At the r²SCAN level, a (001)-oriented surface of orthorhombic Mg<sub>5</sub>ZnGa<sub>6</sub> (#71) (12.7 Å thick film) shows a γ<sub>surf</sub> of 0.70 J/m².
According to HSE12s, the (100) surface of Mo2Rh2Pt5 (C2/m) (8.2 Å film) (remark: doubtful: it includes the strain energy of another functional's geometry) has a γ<sub>surf</sub> of 2.27 J/m².
According to r2SCAN+rVV10, the (110) surface of IrNi3CuAl5 (P4mm) (6.2 Å film) has a γ<sub>surf</sub> of 1.94 J/m².
At the PBEsol level, a (001)-oriented surface of monoclinic La<sub>2</sub>CrO<sub>6</sub> (#15) (8.0 Å thick film) shows a γ<sub>surf</sub> of 0.62 J/m².